Calculated properties

1. polar o-phase (Pca21) HfO2 (100) film with 6 layers of metal ions and vacuum on both sides, polar axis c, 1×2 cell, bare, doped with 1 Al for Hf and 1 interstitial H per 51 Å² cell, dopants in the outermost cation layer: r²SCAN on r²SCAN+rVV10 geometries (remark: the same calculation in r2SCAN+rVV10 missed its lab check; the doped film is only metastable; the doped film is only metastable with the dopants in the middle) segregation energy from the film's middle (negative if favorable) -1.640 eV per Al